DFT results

Q: What does transition-state theory on optB88-vdW//r²SCAN+rVV10 give for the reaction N-H* + SiH4 → N-SiH3* + H2 on a-Si3N4 surface bearing 4.3 NH2 groups and 4.3 NH groups per nm² (1.16 nm² cell, gas at 10 Pa) (remark: r2SCAN+rVV10 missed its lab check on sticking probabilities; its edge-sharing tetrahedra may be unusually reactive; one patch of a glass that a learned potential made; the saddle may be that of another motion; the slab has a lower form)?
A: The log10 of the site-normalized net reaction rate in s⁻¹ at 150 °C, with competing channels neglected is -12.8, the log10 of the site-normalized net reaction rate in s⁻¹ at 250 °C, with competing channels neglected is -10.2, the log10 of the site-normalized net reaction rate in s⁻¹ at 350 °C, with competing channels neglected is -8.5 and the log10 of the site-normalized net reaction rate in s⁻¹ at 450 °C, with competing channels neglected is -7.2.

Task: estimate the transition-state theory on r²SCAN+rVV10 result for the reaction [C2H3O2]* + Mo(C6H6)2 → [C2H3O2]Mo(C6H6)* + C6H6 at a full inhibitor layer of acetic acid (bound by AcOH + OH* → C2H3O2* + H2O; 3.4 per nm²), less one molecule per cell, on amorphous SiO2 with 4.1 OH per nm² (1.45 nm² cell, gas at 10 Pa) (remark: not checked against measurements; a structure isn't fully relaxed; from a constrained structure, not a true saddle; one patch of a glass that a learned potential made; the slab has a lower form; with estimated vibrations).
Answer: log10 of the site-normalized net reaction rate in s⁻¹ at 150 °C, with competing channels neglected -15.0, log10 of the site-normalized net reaction rate in s⁻¹ at 250 °C, with competing channels neglected -12.3 and log10 of the site-normalized net reaction rate in s⁻¹ at 350 °C, with competing channels neglected -10.4

Task: estimate the transition-state theory on rev-vdW-DF2//r²SCAN+rVV10 result for the reaction [I]* + Hf(NMe2)4 → NMe2* + [I]Hf(NMe2)3* (Hf(NMe2)4 = tetrakis(dimethylamido)hafnium) at a full inhibitor layer of iodoethane (bound by EtI → C2H4* + I* + ½ H2; 2.5 per nm²), less one molecule per cell, on bare Ru(0001) (1.57 nm² cell, gas at 10 Pa) (remark: not checked against measurements; the product can fall back, so it assumes a further step that takes 1 s; with estimated vibrations).
Answer: log10 of the site-normalized net reaction rate in s⁻¹ at 150 °C, with competing channels neglected -13.8, log10 of the site-normalized net reaction rate in s⁻¹ at 250 °C, with competing channels neglected -15.0 and log10 of the site-normalized net reaction rate in s⁻¹ at 350 °C, with competing channels neglected -15.8